DFT results

BEEF-vdW on rev-vdW-DF2 geometries gives an ordered monolayer of the thiol C11H24S (R-SH → RS* + H*, R = undecyl, H* on a surface anion) on bare m-HfO2(-111) surface (Γ = 2.29 molecules nm⁻², 1/cell) (remark: this kind of calculation missed its lab check; such changes were mostly too negative) a change in work function on coating (the step in the vacuum level, with no band bending) of -0.73 eV.

HSE06 at r2SCAN's lattice gives N on O's site next to interstitial Cu in alpha-quartz SiO2 [P3221] (charge +2, C1 symmetry, local vibrational mode: the only one, in a phonon gap) (remark: its lab check passed, but had no case like this) a harmonic wavenumber of 957 cm-1.